formula	symmetry	system	functional	remark	isotropic ⁸⁹Y hyperfine coupling a [MHz]	axial ⁸⁹Y hyperfine coupling b (A∥ = a + 2b) [MHz]
cubic yttrium oxide	-	Si_Y–V_O center, charge +2, spin 1/2, on the Y site with 6 O at a mean 2.28 Å, about C1 symmetry, nucleus: Y with 5 O at 2.19 to 2.41 Å, 4.08 Å from the atom with the most spin	PBEsol on HSE06 geometries	hardly checked against measurements for such a metal; the orbital term is left out, and may be large; the isotropic part lacks core polarization	-81.0	-4.71
wurtzite aluminum nitride	-	Ti_Al–Y_Al center, charge -1, spin 1, about Cs symmetry, nucleus: Y with 5 N at 2.12 to 2.80 Å, part of the defect, 3.11 Å from the atom with the most spin	PBEsol on HSE06 geometries	hardly checked against measurements for such a metal; the isotropic part lacks core polarization	0.81	-0.51
sapphire (alumina)	-	Y_Al–V_O center, charge -1, spin 1/2, about C1 symmetry, nucleus: Y with 7 O at 2.12 to 2.99 Å, part of the defect and with the most spin	PBEsol on HSE06 geometries	hardly checked against measurements for such a metal; the orbital term is left out, and may be large; the isotropic part lacks core polarization	-4.45	-8.58
monoclinic hafnium oxide	No. 14	Nb_Hf–Y_Hf center, charge -1, spin 1/2, about C1 symmetry, nucleus: Y with 7 O at 2.17 to 2.36 Å, part of the defect, 3.3 Å from the atom with the most spin	r2SCAN on HSE06 geometries	hardly checked against measurements for such a metal; the isotropic part lacks core polarization	-1.25	-0.15